Calculated properties

| crystal | space group | functional | result | experimental value |
|---|---|---|---|---|
| CaF2-type iron disilicide | - | DFT-PBE | crystallographic density Dx 4.76 g/cc; signed distance to the hull of all other phases (positive above) 187 meV per atom; atomisation energy per atom 4.93 eV atom⁻¹; DOS at EF 0.88 per eV per atom | FeSi2 (β, Cmce): density 4.94 g/cm³ (X-ray) |
| tetragonal strontium hydride fluoride | P4/nmm | DFT-r2SCAN | crystallographic density Dx 3.62 g/cc; signed distance to the hull of all other phases (positive above) 15 meV per atom; atomisation energy per atom 4.11 eV atom⁻¹ | - |
| orthorhombic GdCu intermetallic | Cmcm | DFT-r2SCAN | crystallographic density Dx 8.34 g/cc; signed distance to the hull of all other phases (positive above) -36 meV per atom; atomisation energy per atom 4.15 eV atom⁻¹; DOS at EF 0.76 per eV per atom | - |
| trigonal HeMg12 | P-31m | DFT-r2SCAN | crystallographic density Dx 1.72 g/cc; atomisation energy per atom 1.41 eV atom⁻¹; DOS at EF 0.374 per eV per atom | - |